| Compound | Symmetry | System | Functional | Remark | Result |
|---|---|---|---|---|---|
| cubic Rb3AlH6 | Fm-3m, No. 225 | - | GGA-PBEsol | without LO-TO splitting | top zone-centre optical mode 1551 1/cm |
| tetragonal YGa2AlAs4 | I-42m, No. 121 | - | PET-OMAD-S (machine-learned potential) | - | formation energy from the elements -0.42 eV per atom |
| orthorhombic InAl2P3 | Imm2, No. 44 | - | GGA-PBEsol | doubtful | electron effective mass 0.33 mₑ |
| C15 TaCr2 | - | +1.5% biaxial strain in the (111) plane | HSE | - | calculated electronic band gap 0.00 eV |
| Zn2Hg4Se5Te | P3m1 | +3% biaxial strain in the (10-10) plane, other dimensions held | PET-MAD-S 1.6 (machine-learned potential) | without LO-TO splitting | top zone-centre optical mode 200 1/cm |
| monoclinic WVGe2Si2 | Cm, No. 8 | - | SevenNet-0 (machine-learned potential) | - | polycrystalline shear modulus in the Voigt-Reuss-Hill approximation 60.75 GPa; Young's modulus (Voigt–Reuss–Hill average) 163.7 GPa; isotropic Poisson ratio (VRH) 0.347; speed of sound (longitudinal, polycrystalline) 5.513 km/s; transverse sound velocity vt of the polycrystalline aggregate 2.668 km/s; Debye temperature from elastic wave velocities 369.1 K |
| pyrochlore Y2Hf2O7 | Fd-3m | - | r²SCAN | - | calculated lowest direct bandgap 3.760 eV |
| Cu2CdGeS2Te2 | Fmm2 | - | HSE | - | calculated electronic band gap 0.83 eV |
| AgYAl4 | Immm | - | HSE | - | average DOS within approximately ±0.2 eV of the Fermi level 0.352 states/eV per atom |
| cubic Cs2SnH6 | Fm-3m, No. 225 | - | PET-OMat-S (machine-learned potential) | - | cell volume per atom 20.7 Å³/atom |
| rhombohedral K4AgCl5 | R-3m, No. 166 | - | PBEsol+D3 | - | formation energy from the elements -1.99 eV per atom |
| rhombohedral PbSc2HfO6 | R3, No. 146 | - | GGA-PBEsol | without LO-TO splitting | top zone-centre optical mode 661 1/cm |